Computed values

When delafossite CuCoO2 (R-3m) (temperature: 300) is calculated with r²SCAN, the share of the heat-carrying phonons' scattering that is by four-phonon collisions at 300 K by the Boltzmann equation in r2SCAN is 12 % and the free path beyond which half of the heat is carried at 300 K by the Boltzmann equation in r2SCAN is 126.4 nm.

We ran r²SCAN+D4 on tetragonal LiLaOI2 (P4/nmm) (temperature: 300) and found that its share of the heat-carrying phonons' scattering that is by four-phonon collisions at 300 K by the Boltzmann equation in r2SCAN is 13 % and its free path beyond which half of the heat is carried at 300 K by the Boltzmann equation in r2SCAN is 13.5 nm.

When tetragonal rubidium hexaiodoplatinate(IV) (I4/m) (temperature: 300) is calculated with r²SCAN+rVV10, the share of the heat-carrying phonons' scattering that is by four-phonon collisions at 300 K by the Boltzmann equation in r2SCAN is 23 % and the free path beyond which half of the heat is carried at 300 K by the Boltzmann equation in r2SCAN is 5.6 nm.

We ran r²SCAN on Ta3Fe2OsSb3 (I-4m2) (temperature: 300) and found that its share of the heat-carrying phonons' scattering that is by four-phonon collisions at 300 K by the Boltzmann equation in r2SCAN is 3 % and its free path beyond which half of the heat is carried at 300 K by the Boltzmann equation in r2SCAN is 54.0 nm.

When delafossite copper scandium oxide (R-3m) (temperature: 300) is calculated with r²SCAN, the share of the heat-carrying phonons' scattering that is by four-phonon collisions at 300 K by the Boltzmann equation in r2SCAN is 18 %, the free path beyond which half of the heat is carried at 300 K by the Boltzmann equation in r2SCAN is 88.7 nm and the rise in the lattice thermal conductivity in r2SCAN at 300 K with one isotope of each element is 2.0 %.

When CoAsS (Pca21) (temperature: 300) is calculated with r²SCAN, the share of the heat-carrying phonons' scattering that is by four-phonon collisions at 300 K by the Boltzmann equation in r2SCAN is 3 % and the free path beyond which half of the heat is carried at 300 K by the Boltzmann equation in r2SCAN is 79.3 nm.

When rhombohedral NaLiTa2O4 (R3m) (temperature: 300) is calculated with r²SCAN, the share of the heat-carrying phonons' scattering that is by four-phonon collisions at 300 K by the Boltzmann equation in r2SCAN is 13 % and the free path beyond which half of the heat is carried at 300 K by the Boltzmann equation in r2SCAN is 39.2 nm.

We ran r²SCAN+rVV10 on tetragonal SrB2S4 (I422) (temperature: 300) and found that its share of the heat-carrying phonons' scattering that is by four-phonon collisions at 300 K by the Boltzmann equation in r2SCAN is 7 % and its free path beyond which half of the heat is carried at 300 K by the Boltzmann equation in r2SCAN is 31.6 nm.

We ran r²SCAN on hexagonal NaNbS2 (P6_3/mmc) (temperature: 300) and found that its share of the heat-carrying phonons' scattering that is by four-phonon collisions at 300 K by the Boltzmann equation in r2SCAN is 9 % and its free path beyond which half of the heat is carried at 300 K by the Boltzmann equation in r2SCAN is 34.3 nm.

We ran r²SCAN on monoclinic Ac2MgSnO6 (P2_1/c) (temperature: 300) and found that its share of the heat-carrying phonons' scattering that is by four-phonon collisions at 300 K by the Boltzmann equation in r2SCAN is 11 % and its free path beyond which half of the heat is carried at 300 K by the Boltzmann equation in r2SCAN is 53.3 nm.

When monoclinic CsIn3Ga2Te8 (C2/m) (temperature: 300) is calculated with r²SCAN+rVV10, the share of the heat-carrying phonons' scattering that is by four-phonon collisions at 300 K by the Boltzmann equation in r2SCAN is 16 % and the free path beyond which half of the heat is carried at 300 K by the Boltzmann equation in r2SCAN is 4.8 nm.

We ran r²SCAN on RhAsS (P213) (temperature: 300) and found that its share of the heat-carrying phonons' scattering that is by four-phonon collisions at 300 K by the Boltzmann equation in r2SCAN is 2 % and its free path beyond which half of the heat is carried at 300 K by the Boltzmann equation in r2SCAN is 137.1 nm.

When monoclinic Cs3K2ThP3 (C2/m) (temperature: 300) is calculated with r²SCAN+rVV10, the share of the heat-carrying phonons' scattering that is by four-phonon collisions at 300 K by the Boltzmann equation in r2SCAN is 21 % and the free path beyond which half of the heat is carried at 300 K by the Boltzmann equation in r2SCAN is 10.3 nm.

We ran r²SCAN+rVV10 on La4N2Se3 (C2/c) and found that its share of the heat-carrying phonons' scattering that is by four-phonon collisions at 300 K by the Boltzmann equation in r2SCAN is 8 % and its lattice thermal conductivity in its best direction at 300 K by the Boltzmann equation in r2SCAN is 2.83 W/(m K).

We ran r²SCAN+rVV10 on Cs2BaCdSb2 (Pmc21) (temperature: 300) and found that its share of the heat-carrying phonons' scattering that is by four-phonon collisions at 300 K by the Boltzmann equation in r2SCAN is 10 % and its free path beyond which half of the heat is carried at 300 K by the Boltzmann equation in r2SCAN is 12.1 nm.

We ran r²SCAN on cubic ruthenium ditelluride (temperature: 300) and found that its share of the heat-carrying phonons' scattering that is by four-phonon collisions at 300 K by the Boltzmann equation in r2SCAN is 5 % and its free path beyond which half of the heat is carried at 300 K by the Boltzmann equation in r2SCAN is 58.4 nm.

We ran r²SCAN on α-gallia (temperature: 300) and found that its share of the heat-carrying phonons' scattering that is by four-phonon collisions at 300 K by the Boltzmann equation in r2SCAN is 5 % and its free path beyond which half of the heat is carried at 300 K by the Boltzmann equation in r2SCAN is 59.5 nm.

When monoclinic Cs2SbO2(AsO4) (P2_1/m) (temperature: 300) is calculated with r²SCAN, the share of the heat-carrying phonons' scattering that is by four-phonon collisions at 300 K by the Boltzmann equation in r2SCAN is 24 % and the free path beyond which half of the heat is carried at 300 K by the Boltzmann equation in r2SCAN is 5.4 nm.

We ran r²SCAN+rVV10 on trigonal CuScS2 (P3m1) (temperature: 300) and found that its share of the heat-carrying phonons' scattering that is by four-phonon collisions at 300 K by the Boltzmann equation in r2SCAN is 11 % and its free path beyond which half of the heat is carried at 300 K by the Boltzmann equation in r2SCAN is 65.6 nm.

We ran r²SCAN on layered LiRhO2 (R-3m) (temperature: 300) and found that its share of the heat-carrying phonons' scattering that is by four-phonon collisions at 300 K by the Boltzmann equation in r2SCAN is 33 %, its free path beyond which half of the heat is carried at 300 K by the Boltzmann equation in r2SCAN is 7.8 nm and its rise in the lattice thermal conductivity in r2SCAN at 300 K with one isotope of each element is 0.4 %.

We ran r²SCAN on matlockite-type BaIF (P4/nmm) (temperature: 300) and found that its share of the heat-carrying phonons' scattering that is by four-phonon collisions at 300 K by the Boltzmann equation in r2SCAN is 16 % and its free path beyond which half of the heat is carried at 300 K by the Boltzmann equation in r2SCAN is 7.7 nm.

When trigonal LiHgAlF6 (P-31c) (temperature: 300) is calculated with r²SCAN, the share of the heat-carrying phonons' scattering that is by four-phonon collisions at 300 K by the Boltzmann equation in r2SCAN is 11 % and the free path beyond which half of the heat is carried at 300 K by the Boltzmann equation in r2SCAN is 16.6 nm.